First-principles data

| compound | space group | theory | volume [Å³/atom] |
|---|---|---|---|
| Cs$_5$Au$_2$ | C2/c, No. 15 | r2SCAN meta-GGA | 59.8 |